First-principles data

Formula	Symmetry	System	Functional	Remark	Result
substitutional Al on the Ni sublattice at the Σ5 (210)/[001] STGB in fluorite NiSi2	-	substituting for Ni 1.6 Å from the boundary plane, one solute atom per 1.30 nm²	r2SCAN meta-GGA	not checked against measurements	energy of the segregated solute minus that of the solute on a substitutional site in bulk NiSi2 -0.21 eV
CuAl2	I4/mcm	Mg migration by the vacancy mechanism, on Al's site, paired with a vacancy of Al	optB86b-vdW on r2SCAN geometries	not checked against measurements; an upper bound; activation energies built on it missed their lab check	in-plane migration barrier, (110) plane 0.97 eV; upper bound on the migration barrier for three-dimensional diffusion 1.34 eV; highest saddle-point energy for solute jumps, relative to the most stable solute–vacancy pair 0.76 eV
amorphous oxide of In and Zn in the atomic ratio 1:3	-	Zn atom (bonded to 4 O; 3.93 Å from the defect) (the lower in coupling of 2 such) at an O vacancy holding one H (charge +1; as H on metal; the missing O was bonded to 1 In and 3 Zn; nearest metals Zn at 1.9 Å, Zn at 1.9 Å, Zn at 2.5 Å, In at 2.7 Å and In at 3.3 Å)	HSE06 on r2SCAN geometries	such values missed their lab check; a learned potential made the glass; the structure isn't a minimum in HSE06	C_Q (e²qQ/h) of ⁶⁷Zn -26.9 MHz
clean Ru(0001)	-	HfCl4 adsorbed on a full inhibitor layer of butylphosphonic acid (bound by BuPO3H2 → PC4H10O3* + ½ H2; 5.7 per nm²), less one molecule per cell,, 1.57 nm² cell	rev-vdW-DF2//r2SCAN+rVV10	not checked against measurements; the reference layer relaxed to a lower form	adsorption energy of the intact molecule, negative when bound -0.32 eV
second TS in the aqueous Y-O bond-breaking reaction between HF and the YCl2(H2O)-OY(OH)2(H2O) cluster model of Y2O3	-	3 further explicit waters, etchant at 1 mol/L, a path on which the metal first binds the new group; at this point: 2 H transfers	B3LYP-D4/C-PCM	-	Y–O(leaving group) distance 2.470 angstrom; magnitude of the imaginary vibrational frequency 873 cm^-1
Ge-doped m-ZrO2 (P21/c), 6.25 cat% Ge	-	clamped to the polar phase's (001) plane at -1% biaxial strain, in its own lowest orientation, one quasi-random Zr30Ge2O64 cell	HSE06 on r2SCAN+rVV10 geometries	not checked against measurements	highest occupied level relative to that of the polar Pca2_1 film, aligned at the anions 0.06 eV; ΔEC relative to the polar Pca21 film (aligned at the anions) -0.37 eV
an isolated pair of neutral Ca and Sc atoms	-	lowest electronic state found, relative to the separate atoms	scalar-relativistic LDA	not checked against measurements	pair potential V(r) at r = 0.5 Å 886.1 eV; pair potential V(r) at r = 0.6 Å 530.4 eV; pair potential V(r) at r = 0.7 Å 322.7 eV; pair potential V(r) at r = 0.8 Å 193.7 eV; pair potential V(r) at r = 0.9 Å 121.5 eV; pair potential V(r) at r = 1 Å 81.46 eV
gaseous AlHMe2	-	name: hydridodimethylaluminium (DMAH)	PBE0-D3(BJ)//ωB97X-D3(BJ)	-	ionisation energy (vertical) 9.83 eV; AIE 9.07 eV